compound & system & theory & remark & result \\
\hline
Al on Hf's site near the interface of amorphous HfO2 on amorphous InGaZn4O7 & 1.0 Å into the amorphous HfO2 from interface 1, at a site bonded to 5 O & HSE06 & one site in one model; a metastable level; involves a charge at which the stack's own anions bond to each other; not converged with the cell's size; this method missed its lab check & transition level above valence band of amorphous InGaZn4O7 (+1/0) 1.78 eV; transition level below conduction band of amorphous InGaZn4O7 (+1/0) 0.69 eV; transition level above valence band of amorphous HfO2 (+1/0) 1.51 eV; transition level below conduction band of amorphous HfO2 (+1/0) 4.04 eV \\
N_O point defect close to the interface of amorphous Al2O3 on amorphous InGaZn4O7 & layer: amorphous InGaZn4O7, distance from interface 1: 2.2 Å, bonded atoms: 4 Zn & HSE06 & one site in one model; includes a wider rearrangement of the stack; this method missed its lab check & transition level above valence band of amorphous InGaZn4O7 (+5/+4) 1.15 eV; transition level below conduction band of amorphous InGaZn4O7 (+5/+4) 1.32 eV; transition level above valence band of amorphous Al2O3 (+5/+4) 0.94 eV; transition level below conduction band of amorphous Al2O3 (+5/+4) 4.49 eV; transition level above valence band of amorphous InGaZn4O7 (+4/0) 1.44 eV; transition level below conduction band of amorphous InGaZn4O7 (+4/0) 1.04 eV \\